First-principles data

With r²SCAN+rVV10, we obtain for a capacitor stack at 0 V (film: wurtzite Al0.86Sc0.14N (0001), both electrodes: W-terminated WN (0001)) (8 cation planes thick, ordered alloy with zigzag chains of the rarer cation, NiAs-type WN strained to fit the film, abrupt single-domain model, planes counted from the interface that the polarization points away from) (remark: not checked against measurements) a density of states at the Fermi level in cation plane 1 of 0.016 per eV per cation, a density of states at the Fermi level in cation plane 2 of 0.0013 per eV per cation, a density of states at the Fermi level in cation plane 3 of 0.00014 per eV per cation, a density of states at the Fermi level in cation plane 4 of 2.6e-05 per eV per cation, a density of states at the Fermi level in cation plane 5 of 0.00014 per eV per cation and a density of states at the Fermi level in cation plane 6 of 0.00077 per eV per cation.